formula & symmetry & system & functional & remark & result \\
\hline
hexagonal La2O3 & P-3m1 & H interstitial (H_i), ground-state configuration in each charge state & HSE & not checked against measurements & relaxation volume in charge state -1 with the Fermi level at the valence band maximum 3.5 Å³; relaxation volume in charge state -1 with the Fermi level at the conduction band minimum 2.6 Å³; slope of defect formation energy vs. (001) biaxial tensile strain, charge state -1, Fermi level at VBM -92 meV/%; dE^f/dε under [100] uniaxial tension, charge state -1, EF = EV -16 meV/% \\
4H-SiC & P63mc & O on C's site next to O on C's site, in its lowest form at each charge & HSE & not checked against measurements & relaxation volume of the defect with charge 0 2.9 Å³; strain derivative of the formation energy in charge state 0 under tensile biaxial strain in the (001) plane -69 meV/%; lowest slope of formation energy vs. tensile strain among defect orientations, uniaxial stress along [100], charge 0 -148 meV/%; dE_f/dε for uniaxial stress ∥ [100] (ε > 0 in tension, q = 0, max. over orientations) 71 meV/% \\